surface reaction CCCHCHCHCC* + O* ⟶ CCCHCCHCC* + OH* on the Ru(10-15) slab by rev-vdW-DF2 => dTS(C-H), breaking bond 1.47 Å, H···O distance in the TS geometry (bond making) 1.18 Å, ν_imag of the transition state (magnitude, slab frozen) 1322 cm^-1, transition-state net Bader charge of the adsorbate -2.29 e, ZPE difference between transition state and initial state -0.24 eV
the reaction Ir(hfac)(CO)2* + O* → Ir(CF3C(O)CC(CF3)O)(CO)2* + OH* on Ir(111), hfac: hexafluoroacetylacetonate by rev-vdW-DF2 => dTS(C-H), breaking bond 1.52 Å, H···O distance in the TS geometry (bond making) 1.17 Å, ν_imag of the transition state (magnitude, slab frozen) 1217 cm^-1, transition-state net Bader charge of the adsorbate -1.24 e, ZPE difference between transition state and initial state -0.17 eV
elementary step CH3CHCH2* + * → CH3CCH2* + H* on Mo(110) by rev-vdW-DF2 => dTS(C-H), breaking bond 1.65 Å, ν_imag of the transition state (magnitude, slab frozen) 838 cm^-1, transition-state net Bader charge of the adsorbate -0.99 e, ZPE difference between transition state and initial state -0.16 eV
surface reaction CH3C(N)NC(CH2)CH2O* + O* ⟶ CH3C(N)NC(CH2)CHO* + OH* on the Cu(111) slab by rev-vdW-DF2 => dTS(C-H), breaking bond 1.33 Å, H···O distance in the TS geometry (bond making) 1.31 Å, ν_imag of the transition state (magnitude, slab frozen) 1440 cm^-1, transition-state net Bader charge of the adsorbate -1.99 e, ZPE difference between transition state and initial state -0.21 eV
elementary step CH3NC* + * → CH2NC* + H* on W(110) by rev-vdW-DF2 => dTS(C-H), breaking bond 1.51 Å, ν_imag of the transition state (magnitude, slab frozen) 915 cm^-1, transition-state net Bader charge of the adsorbate -1.38 e, ZPE difference between transition state and initial state -0.15 eV
bond cleavage in CH2CH* yielding C2H2* and H* on the Mo/N-terminated (001) facet of β-phase Mo2N by rev-vdW-DF2 => dTS(C-H), breaking bond 1.77 Å, ν_imag of the transition state (magnitude, slab frozen) 572 cm^-1, transition-state net Bader charge of the adsorbate -1.07 e, ZPE difference between transition state and initial state -0.09 eV
cyclo[CH2CH2CH2CH2CH2]* → cyclo[CH2CH2CH2CH2CH]* + H* on Rh(111) by rev-vdW-DF2 => dTS(C-H), breaking bond 1.56 Å, ν_imag of the transition state (magnitude, slab frozen) 765 cm^-1, transition-state net Bader charge of the adsorbate 0.02 e, ZPE difference between transition state and initial state -0.13 eV
surface reaction CH3CHC* + O* ⟶ CH2CHC* + OH* on the Co(0001) slab by rev-vdW-DF2 => dTS(C-H), breaking bond 1.44 Å, H···O distance in the TS geometry (bond making) 1.19 Å, ν_imag of the transition state (magnitude, slab frozen) 1382 cm^-1, transition-state net Bader charge of the adsorbate -1.19 e, ZPE difference between transition state and initial state -0.15 eV
the reaction Ni(acac)2* → Ni(CH3C(O)CC(CH3)O)(acac)* + H* on Al/Ni-terminated NiAl(110) precovered with 1.8 acac per nm², 1.64 nm² cell, acac: acetylacetonate by rev-vdW-DF2 => dTS(C-H), breaking bond 1.61 Å, ν_imag of the transition state (magnitude, slab frozen) 875 cm^-1, transition-state net Bader charge of the adsorbate -1.86 e, ZPE difference between transition state and initial state -0.17 eV
N(CH3)2* → CH3NCH2* + H* on Si-terminated C54-TiSi2(111) (8.8 preadsorbed Si/nm²), 1.36 nm² cell by rev-vdW-DF2 => dTS(C-H), breaking bond 2.00 Å, ν_imag of the transition state (magnitude, slab frozen) 126 cm^-1, transition-state net Bader charge of the adsorbate -0.84 e, ZPE difference between transition state and initial state -0.13 eV